DFT results

shorted SrRuO$_{3}$(001)/PbTiO$_{3}$(001)/SrRuO$_{3}$(001) MFM stack (tetragonal P4mm ferroelectric, SrO electrode termination), 17 cation planes thick, ending in TiO2, cubic perovskite SrRuO3 strained to fit the film, abrupt single-domain model, with Hf in place of all the outermost cations at its top interface, polarized away from the top interface, at the interface that the polarization points toward / r2SCAN+rVV10 (remark: not checked against measurements) / 2D density of Ti(film)···O(electrode) close contacts: 6.6 per nm² / d$_{min}$(Ti_film–O_electrode): 1.81 angstrom / average length of interfacial contacts between Ti atoms of the film and O atoms of the electrode: 1.81 angstrom / 2D density of O(film)···Sr(electrode) close contacts: 26.6 per nm² / d$_{min}$(O_film–Sr_electrode): 2.97 angstrom / average length of interfacial contacts between O atoms of the film and Sr atoms of the electrode: 2.97 angstrom
4-layer stack of H-MoTe2 in AbA CaC AbA BaB stacking, sites labeled bottom to top, uppercase for anions and lowercase for cations / optB86b-vdW (remark: not checked against measurements) / Δz between the facing atomic planes of layers 1 and 2 (bottom layer = 1): 3.452 angstrom / Δz between the facing atomic planes of layers 2 and 3 (bottom layer = 1): 3.454 angstrom / Δz between the facing atomic planes of layers 3 and 4 (bottom layer = 1): 3.406 angstrom
reaction B2* → 2 B* on Al-terminated γ-TiAl(110) / rev-vdW-DF2 (remark: not checked against measurements) / surface reaction energy ΔE, each adsorbate in its own cell: 0.88 eV
non-polar orthorhombic (Pbcn) HfO2 with V on 12.5% of the cation sites and N on 6.25% of the anion sites, stress-free, one quasi-random Hf28V4O60N4 cell / HSE06 on r2SCAN+rVV10 geometries (remark: not checked against measurements) / E − E_Pca2_1: -25.4 meV per formula unit
the gas-phase reaction PH2(vinyl) → PH3 + C2H2 / CCSD(T)//PBE0-D3(BJ) (remark: not checked against measurements) / ΔH(298 K) of reaction: 144.1 kJ mol⁻¹
amorphous SiO2 with 4.1 OH per nm², MoOF4 adsorbed, 1.45 nm² cell, gas at 10 Pa / transition-state theory on r2SCAN+rVV10 (remark: not checked against measurements; one patch of a glass that a learned potential made; the slab has a lower form) / base-10 logarithm of the equilibrium fractional coverage of the intact adsorbate at 250 °C, without reactions: -3.9
beta-silicon nitride in P6$_{3}$/m, Bi dopant on a Si site (Bi$_{\mathrm{Si}}$), charge +1, atom: Si with 4 N at 1.73 to 1.77 Å, 3.8 Å from the defect / r2SCAN ΔSCF (remark: such values missed their lab check; the frozen core may make Si's shifts 10 to 20% too large) / Si 2p XPS chemical shift relative to the defect-free host: 0.58 eV / Si 2p BE shift due to initial-state effects, relative to the perfect lattice: 0.60 eV / core-hole screening component of the silicon 2p XPS chemical shift vs. the defect-free crystal: -0.02 eV
CH$_{2}$CH on the (111) surface of nickel / r2SCAN+rVV10//rev-vdW-DF2 (remark: the same calculation in rev-vdW-DF2 missed its lab check) / E$_{f}$ (vs. CH$_{4}$(g), H$_{2}$(g)): 1.97 eV
amorphous In-Zn oxide (In:Zn = 1:1), O atom (bonded to 3 In and 1 Zn; 3.05 Å from the defect) at an O vacancy (charge +2; the missing O was bonded to 2 In and 1 Zn; nearest metals In at 2.0 Å, In at 2.1 Å, Zn at 2.8 Å, Zn at 3.3 Å and Zn at 3.5 Å) / HSE06 on r2SCAN geometries (remark: such values missed their lab check; a learned potential made the glass; the sign means little, as η is near 1) / ¹⁷O quadrupole coupling constant (C_Q): -2.32 MHz
hydrogen interstitial (H_i) in a-In-Ga-Zn-O with In:Ga:Zn = 1:3:2, charge -1, with H bonded to Zn at 1.82 Å, In at 1.96 Å, Zn at 2.00 Å, and 2.63 Å from the nearest O / r2SCAN (remark: a learned potential made the glass; this method's wavenumbers just missed their lab check) / wavenumber of the stiffest harmonic H mode: 1256 cm-1 / Q$_{B}$(H): -0.49 e
tetragonal P42/nmc Hf$_{0.5}$Zr$_{0.5}$O$_{2}$ with Cr substituting 6.25% of the cation sites and charge-compensating vacancies on 1.56% of the O sites, fully relaxed Hf$_{15}$Zr$_{15}$Cr$_{2}$O$_{63}$ supercell, one special quasi-random structure / r2SCAN (remark: not checked against measurements; the tetragonal cell is distorted, and is tetragonal only on average) / mean optical dielectric constant: 4.87
Ba$_{3}$Ir$_{4}$Ge$_{16}$ in I4/mmm, structure optimized with r2SCAN / PBEsol + Boltzmann transport with a constant relaxation time (remark: the same calculation in r2SCAN missed its lab check on Hall coefficients for a constant mean free path; a component's sign depends on the scattering that is assumed) / weak-field ordinary Hall coefficient at 295 K with the magnetic field along the a axis: 4.81 ×10⁻¹⁰ m³/C / ordinary Hall coefficient R$_{0}$ in the low-field limit (T = 295 K, H ∥ c, negative for electrons): 4.57 ×10⁻¹⁰ m³/C / direction-averaged ordinary low-field Hall coefficient R$_{H}$ at 295 K (negative for electrons): 4.73 ×10⁻¹⁰ m³/C
amorphous In-Ga-Zn oxide (In:Ga:Zn = 4:1:1), O atom (bonded to 3 In and 1 Zn at 1.98 to 2.48 Å), defect-free, quenched sample 1 / LAK on r2SCAN geometries (remark: such values missed their lab check; a learned potential made the glass) / ¹⁷O quadrupole coupling constant (C_Q): 2.91 MHz
amorphous In-Ga-O with In:Ga = 2:1, O atom (bonded to 2 In and 1 Ga at 1.80 to 2.08 Å), melt-quench model no. 1, without defects / LAK on r2SCAN geometries (remark: such values missed their lab check; a learned potential made the glass) / ¹⁷O quadrupole coupling constant (C_Q): 4.11 MHz
W(NtBu)2(NMe2)2 adsorbed on Si(100)-(2×1), with one OH and one H on each dimer, and every OH on the same side of the row, adsorbed without dissociation, 0.42/nm² / r2SCAN+rVV10 / net charge of the adsorbed species by Bader partitioning: 0.08 e / adsorbate-induced shift of the vacuum level: -0.36 eV
Ti–N bond cleavage in TiF$_{3}$-NH$_{2}$ (a cluster model of the oxidized titanium nitride surface) by F⁻ in aqueous solution, 3 additional explicit water molecules, 1 M etchant, pathway in which the metal first binds the incoming group / r2SCAN-D4/SMD//B3LYP-D4 (remark: this method missed its lab check; the change with temperature is unreliable; the metal has fewer neighbors than in many solids, so may react far more easily than its film; the metal may hold too few waters; ωB97M-V's barriers on metals are below measured ones) / log10(k$_{Eyring}$/s⁻¹) per bond at 80 °C with 1 mol/L etchant: 7.2
non-crystalline In–Ga–Zn oxide with [In]:[Ga]:[Zn] = 3:1:2, O atom (bonded to 2 In and 1 Zn; 2.81 Å from the defect) at interstitial H (charge +1; as a hydroxyl; nearest metals In at 2.4 Å, In at 2.6 Å, In at 2.8 Å, In at 2.9 Å and In at 3.4 Å) / LAK on r2SCAN geometries (remark: such values missed their lab check; a learned potential made the glass; the sign means little, as η is near 1) / ¹⁷O quadrupole coupling constant (C_Q): 2.82 MHz
AlN (wurtzite), Be content 16.7% and Sn content 16.7% of cation sites, 0 GPa, Al$_{32}$Be$_{8}$Sn$_{8}$N$_{48}$ quasirandom supercell, single configuration, one polar domain / r2SCAN (remark: not checked against measurements) / piezoelectric tensor element e33: 1.35 C m⁻² / piezoelectric tensor element e31: -0.53 C m⁻² / piezoelectric tensor element e15: -0.25 C m⁻² / effective e$_{31}$ of a clamped film: -0.93 C m⁻²
single Cu atom on suspended monolayer h-BN with a six-atom nanopore (one ring missing) / r2SCAN+rVV10 (remark: this method missed its lab check) / E$_{ads}$ at the most favorable site, referenced to the isolated atom, positive for binding: 4.14 eV / lowest-energy-site energy with respect to bulk copper: 0.00 eV / energy at the global minimum site vs. adatom on the pristine sheet: -3.56 eV
hafnon (hafnium orthosilicate), N dopant on an O site paired with interstitial H (N$_{\mathrm{O}}$–H$_{\mathrm{i}}$), charge 0, atom: N with 1 H at 1.03 Å, 1 Si at 1.70 Å and 2 Hf at 2.17 to 2.29 Å, part of the defect / PBEsol ΔSCF on r2SCAN geometries (remark: such values missed their lab check) / N 1s XPS chemical shift vs. N on the O site (q = -1): 2.09 eV
WCl$_{5}$ + SiCl$_{4}$ abstraction channel of the gas-phase WCl$_{6}$ + SiCl$_{3}$ reaction / CCSD(T)//ωB97X-D3(BJ) (remark: the same calculation in ωB97M-V missed its lab check on transition metals' reaction enthalpies; strong spin-orbit coupling is left out) / molar reaction enthalpy Δ$_{r}$H at T = 298 K: -247.2 kJ mol⁻¹
hydroxylated monoclinic ZrO$_{2}$ ($\bar{1}$11) surface with a bridging OH density of 4.5 nm⁻², reaction MoCl5 → MoCl4* + Cl* at a full inhibitor layer of acetic acid (bound by AcOH + OH* → C2H3O2* + H2O; 4.5 per nm²), A = 1.33 nm² per cell / r2SCAN+rVV10 (remark: an unconfirmed saddle; other bonds change too) / Bader partial charge on the reacting Zr atom in the transition-state structure: 2.67 e / Bader partial charge on the reacting O atom in the transition-state structure: -1.31 e / Bader partial charge on the reacting Mo atom in the transition-state structure: 2.17 e / Bader partial charge on the reacting Cl atom in the transition-state structure: -0.47 e
reaction Si(OH)$_{3}$-SiH$_{3}$ + HF (Si-Si cleavage, aqueous, Si cluster model), explicit solvation by 3 further H2O, 1 mol dm⁻³ etchant, associative mechanism as an alternative to the lowest route found / PBE0-D3(BJ)/SMD//B3LYP-D4 (remark: this method missed its lab check) / free energy of activation ΔG$_{act}$ (25 °C, max. rise from reactants or any prior minimum): 76.3 kJ mol⁻¹
gaseous SiCpF3⁺, doublet, cation of: (cyclopentadienyl)trifluorosilane / ωB97X-D3(BJ) / zero-point vibrational energy: 2.547 eV
InGaZnO$_{4}$ in the amorphous phase, Zn atom (bonded to 4 O; 2.76 Å from the defect) at an O vacancy (charge +2; the missing O was bonded to 1 In, 1 Ga and 1 Zn; nearest metals In at 2.2 Å, Ga at 2.4 Å, Zn at 2.7 Å, Zn at 2.8 Å and In at 3.2 Å) / r2SCAN (remark: not checked against measurements; a learned potential made the glass; without the cell's charged background, about 0.2 eV higher per unit of positive charge; with the core hole its sign may differ) / initial-state contribution to the Zn 1s binding energy shift from the average over Zn atoms in the defect-free film: 0.60 eV / initial-state Zn 1s core-level binding energy shift relative to the same atom in the defect-free structure: 0.48 eV
thermal ALD of CoSi2 on Si-terminated CoSi2(111) from Co(iPr-dad)2, then SiH2I2, doses: 10 Pa for 2 s then 100 Pa for 10 s, with 5 s purges, iPr-dad: 1,4-diisopropyl-1,4-diazabutadiene / a mean-field microkinetic model on RPBE//rev-vdW-DF2 (worse than guessing on published processes) (remark: this model missed its lab check; growth from the precursor alone may be false; the model has no sink for the precursor's carbon, so any that stays limits growth; no growth of CoSi2; that may be false, as this functional puts deposition too far uphill) / net Co deposition per ALD cycle at 100 °C: 0.00 atoms/nm² / net Si deposition per ALD cycle at 100 °C: 0.00 atoms/nm² / net Co deposition per ALD cycle at 200 °C: 0.00 atoms/nm² / net Si deposition per ALD cycle at 200 °C: 0.00 atoms/nm² / net Co deposition per ALD cycle at 300 °C: 0.00 atoms/nm² / net Si deposition per ALD cycle at 300 °C: 0.00 atoms/nm²
gas-phase dissociative ionization e⁻ + In(allyl)Me → In(allyl) + CH3⁺ + 2 e⁻ / ωB97M-V//ωB97X-D3(BJ) (remark: not checked against measurements; a structure keeps a stray imaginary mode) / 0 K thermochemical threshold energy: 10.60 eV
p(2×1)-O/Mo(110) (0.5 ML, threefold hollow), C atom (bonded to 2 O and C) of intact adsorbed CF3COOH, adsorption density 0.89 nm⁻² / PBEsol ΔSCF on r2SCAN+rVV10 geometries (remark: its lab check passed, but had no case like this; at best metastable, as a reacted form is lower) / C 1s core-level binding energy relative to E$_{F}$ (calibrated against one experimental peak): 287.51 eV
gaseous TaH4 / ωB97M-V//PBE0-D3(BJ) / spin multiplicity of the ground state: 2
rutile TiO$_{2}$ with 2 Ti replaced by Al and 1 oxygen vacancy in a supercell of 8 formula units, lowest arrangement found, (101) film strained 50% of the way to the lattice of IrO2, space group P1, the ideal rutile cell's axes, single domain at 0 K and fixed strain / r2SCAN+rVV10 with PBEsol's Born charges and ε∞ (remark: this method missed its lab check; undoped rutile TiO2 comes out much too soft) / out-of-plane differential permittivity averaged over fields from −1 to +1 MV/cm: 58.8 / field-induced polarization perpendicular to the film at 1 MV/cm, for the stiffer field polarity: 5.01 μC cm⁻² / energy density ∫E dP on charging to 1 MV/cm in the stiffer of the two out-of-plane directions: 2.45 J/cm³
Al substituting for Co at the coincidence interface of Si-terminated CoSi2(111) with N-terminated WC-type TaN(0001), substituting on the most compressed Co site, one solute atom per 0.86 nm², matched at 7:12 surface cells, rotated by 10.9°, TaN strained by -2.2% and -2.2% / r2SCAN (remark: not checked against measurements; an idealized interface, with no sites tried inside the TaN; a lower structure may exist; the clean interface may be only metastable) / E$_{seg}$ vs. substitutional solute in bulk CoSi$_{2}$ (E$_{seg}$ < 0: segregation favored): -0.75 eV
amorphous In-Zn-O with In:Zn = 1:3, Zn atom (neighbours O at 2.01, 2.02, 2.02 and 2.11 Å; H at 1.80 Å; nearest metal Zn at 2.77 Å; 1.8 Å from the defect) at interstitial H (charge 0; as H on metal; nearest metals Zn at 1.8 Å, Zn at 1.8 Å, Zn at 2.4 Å, Zn at 3.0 Å and Zn at 3.1 Å) / r2SCAN (remark: a learned potential made the glass; the structure isn't a minimum in HSE06; the isotropic part lacks core polarization; this form is never the stable one in HSE06) / isotropic HFCC of ⁶⁷Zn: -15.3 MHz / ⁶⁷Zn HFC tensor principal value of least magnitude: -2.0 MHz / ⁶⁷Zn hyperfine coupling A$_{yy}$ (intermediate-magnitude principal value): -17.0 MHz / ⁶⁷Zn hyperfine principal value (largest in magnitude): -26.8 MHz